Computed values

Compound & Case & Method & Remark & ⁷¹Ga C_Q [MHz] \\
\hline
amorphous InGaZnO4 & Ga atom (bonded to 4 O; 3.94 Å from the defect) at interstitial H (charge +1; as a hydroxyl; nearest metals Zn at 2.4 Å, In at 2.7 Å, In at 2.9 Å, Zn at 2.9 Å and In at 2.9 Å) & HSE06 on r²SCAN geometries & such values missed their lab check; a learned potential made the glass; includes a lasting rearrangement of the glass & 12.4 \\